As2Se3 (C2/m), Te on Se's site, on the 4i site with 3 As neighbours at a mean 2.62 Å by DD-RSH-CAM → nearest-neighbour distance d$_{NN}$ of Te (neighbour: As), charge 0 2.69 Å, displacement of Te from the lattice site in charge state 0 0.22 Å